rev-vdW-DF2//r²SCAN+rVV10 run on clean 2×2 adatom–rest-atom reconstructed Si(111), etch step CH3Cl(g) → CH3 (on 1 Si) + Cl (on 1 Si) (CH3Cl breaking its C-Cl bond), 1.54 nm² cell (remark: not checked against measurements) finished: ΔE‡ relative to the adsorbed state = 0.42 eV, energy of the TS referenced to the separated reactants = 0.06 eV, E_b,rev = 3.18 eV, max_(i<j) (E_j − E_i) along the reaction path = 0.42 eV
binary-encounter-Bethe (BEB) theory on G0W0 levels//ωB97X-D3(BJ) run on gaseous Si(NMe2)2, name: bis(dimethylamido)silicon (remark: not checked against measurements) finished: total ionisation cross section σ_ion for 8 eV electrons = 0.00352 Å², total ionisation cross section σ_ion for 10 eV electrons = 0.727 Å², total ionisation cross section σ_ion for 12 eV electrons = 1.81 Å², total ionisation cross section σ_ion for 15 eV electrons = 3.83 Å², total ionisation cross section σ_ion for 20 eV electrons = 8.39 Å², total ionisation cross section σ_ion for 30 eV electrons = 14.9 Å²
ωB97M-V/C-PCM//B3LYP-D4 run on Si–N bond cleavage by H3PO4 together with H3O⁺ in the silicon nitride cluster model Si(OH)F2-NHSiH3 in aqueous solution, 3 further explicit waters, etchant at 1 mol/L, its parts already together, associative path (remark: this method missed its lab check; the change with temperature is unreliable; ωB97M-V's Si-N barriers are far below those from measured etch rates) finished: log10 k (Eyring, per bond, k in s⁻¹, 80 °C, 1 M preassociated etchant) = 1.3, log10 k (Eyring, per bond, k in s⁻¹, 160 °C, 1 M preassociated etchant) = 1.3
r²SCAN+rVV10 run on low-cristobalite SiO2(101) (single-silanol coverage: 4.9 nm⁻²), gain peak (mostly the bend of OH bonded to Hf and Si) in the infrared difference spectrum (after less before, reacting groups only, field normal to the surface, 20 cm-1 line width) of the step O-H* + HfI4 → O-HfI3* + HI, 1.6 nm² cell (remark: not checked against measurements; the product may have lower forms) finished: height-matched single-line IR intensity gained per simulation cell = 130 km/mol
PBEsol on HSE06 geometries run on zincite (ZnO), (Na_Zn–Na_Zn) defect complex, charge -1, spin 1/2, about Cs symmetry, nucleus: Zn with 4 O at 1.96 to 1.98 Å, 4.81 Å from the atom with the most spin, mean of 2 alike (remark: another electronic state than HSE06's) finished: eQV_zz/h (⁶⁷Zn) = -2.48 MHz, atomic spin population (Voronoi partitioning) = 0.004 electrons
TASK on r²SCAN geometries run on In_Cd-doped wurtzite CdS (P63mc, 1.39% of Cd sites, 2.8×10²⁰ cm⁻³), periodic array of neutral dopants, at the undoped r2SCAN+rVV10 lattice, no spin-orbit coupling (remark: not checked against measurements) finished: Fermi level referenced to the CBM in the charged, jellium-compensated undoped cell with as many conduction electrons = 0.574 eV
G0W0@ωB97X-D3(BJ)//ωB97X-D3(BJ) run on gaseous Hf(NHMe)4, name: tetrakis(methylamido)hafnium (remark: not checked against measurements) finished: IE of occupied level 1, numbered from the top with degenerate levels merged = 8.3 eV, IE of occupied level 2, numbered from the top with degenerate levels merged = 8.7 eV, IE of occupied level 3, numbered from the top with degenerate levels merged = 8.9 eV, IE of occupied level 4, numbered from the top with degenerate levels merged = 11.4 eV, IE of occupied level 5, numbered from the top with degenerate levels merged = 11.8 eV, IE of occupied level 6, numbered from the top with degenerate levels merged = 13.7 eV
PBEsol on r²SCAN geometries run on Ti2N (P42/mnm), Nb_i migration (remark: not checked against measurements) finished: migration barrier E_m (∥ [1-10]) = 1.14 eV, migration energy for three-dimensional diffusion = 1.30 eV, formation energy of the highest transition state for Nb migration, referenced to bulk Nb = 6.49 eV, energy of the true interstitial relative to the lowest-energy configuration, in which it occupies a host site = 0.57 eV, direct interstitial hopping barrier (no intermediate substitutional configuration) = 0.73 eV